Simulation summary

crystal  system  functional  remark  C 1s core-electron binding energy (CEBE) from the adsorbate-free substrate's vacuum level on a scale anchored to one measured line [eV]
amorphous SiO2 surface at a coverage of 4.1 OH per nm²  C atom (in C4H10OSi; bonded to 2 H and 2 C) of the adsorbed product of the step O-H* + O-Si(nPr)(OMe)2* → (O)2Si(nPr)(OMe)* + MeOH (earlier: Si(nPr)(OMe)3 binds at O-H and loses OMe as MeOH), coverage 0.69 per nm²  PBEsol ΔSCF on r2SCAN+rVV10 geometries  its lab check passed, but had no case like this; one small patch, and a learned potential made the glass; the surface is metastable, as it has a lower form; the product may have lower forms  290.84